We ran PBEsol+DMFT on tetramanganese nitride (Mn4N) (space group Pm-3m, cubic) ([111] axis strained uniaxially by +0.8%) and found that its largest lasting moment of a d shell in the paramagnet is 3.054 μB and its largest instantaneous moment of a d shell is 3.387 μB.
When Mn4Ni5 (space group I4/mmm, tetragonal) ((001) plane strained biaxially by +3%, remaining dimensions unchanged) is calculated with PBEsol+DMFT (remark: not the ground state), the largest lasting moment of a d shell in the paramagnet is 3.438 μB and the largest instantaneous moment of a d shell is 3.620 μB.
We ran PBEsol+DMFT on MnFe6Al5 (space group Cmmm, orthorhombic) ((001) plane strained biaxially by -3%, remaining dimensions unchanged) and found that its largest lasting moment of a d shell in the paramagnet is 1.891 μB, its largest instantaneous moment of a d shell is 2.521 μB and its mass enhancement of the quasiparticles is 2.476.
When Rh2AlIn (space group P-3m1) is calculated with PBEsol+DMFT, the largest lasting moment of a d shell in the paramagnet is 0.105 μB, the largest instantaneous moment of a d shell is 1.135 μB and the mass enhancement of the quasiparticles is 1.110.
When C16H24Br4CuN2 (space group C2, monoclinic) (using the C16H24Cl4CuN2 cell parameters) is calculated with PBEsol+DMFT (remark: doubtful: the run may have ended in a false, metastable or unconverged electronic or spin state), the largest lasting moment of a d shell in the paramagnet is 0.080 μB, the largest instantaneous moment of a d shell is 0.332 μB and the mass enhancement of the quasiparticles is 1.027.
When Ni7Cu2 (space group P-31m, trigonal) (pressure: 12 GPa) is calculated with PBEsol+DMFT, the largest lasting moment of a d shell in the paramagnet is 0.285 μB, the largest instantaneous moment of a d shell is 1.018 μB and the mass enhancement of the quasiparticles is 2.068.
We ran PBEsol+DMFT on CoNiAs (space group Pnma, orthorhombic) and found that its largest lasting moment of a d shell in the paramagnet is 0.096 μB, its largest instantaneous moment of a d shell is 1.371 μB and its mass enhancement of the quasiparticles is 1.385.
We ran PBEsol+DMFT on CrTiNbN3 (space group I4mm, tetragonal) (remark: not the ground state) and found that its largest lasting moment of a d shell in the paramagnet is 1.820 μB and its largest instantaneous moment of a d shell is 2.451 μB.
We ran PBEsol+DMFT on Co3Si (space group P6_3/mmc, hexagonal) ([1-100] axis strained uniaxially by +3%) and found that its largest lasting moment of a d shell in the paramagnet is 0.306 μB, its largest instantaneous moment of a d shell is 1.445 μB and its mass enhancement of the quasiparticles is 1.567.
We ran PBEsol+DMFT on Ti2Co2Pd2GaAl (space group P-4m2) and found that its largest lasting moment of a d shell in the paramagnet is 0.684 μB, its largest instantaneous moment of a d shell is 1.587 μB and its mass enhancement of the quasiparticles is 1.897.
When Co7Ni2Cu (space group P3m1, trigonal) is calculated with PBEsol+DMFT, the largest lasting moment of a d shell in the paramagnet is 0.753 μB, the largest instantaneous moment of a d shell is 1.605 μB and the mass enhancement of the quasiparticles is 2.099.
When Li14MnCuO9 (space group P3) (+3% biaxial strain in the (0001) plane, other dimensions held) is calculated with PBEsol+DMFT, the largest lasting moment of a d shell in the paramagnet is 4.731 μB and the largest instantaneous moment of a d shell is 4.757 μB.